Computed values

At the ωB97M-V without VV10//ωB97X-D3(BJ) level, gaseous Hf(NH2)2(NMe2)2 (name: diamidobis(dimethylamido)hafnium) shows an electric dipole moment of 0.32 D.